Simulation summary

wurtzite GaN, Ca–Sc complex (Ca_Ga–Sc_Ga), spin-1/2 center with charge 0 and roughly C1 symmetry / r2SCAN on HSE06 geometries / total calcium spin population: 0.04 electrons / total gallium spin population: -0.03 electrons / total nitrogen spin population: 0.99 electrons / total scandium spin population: 0.00 electrons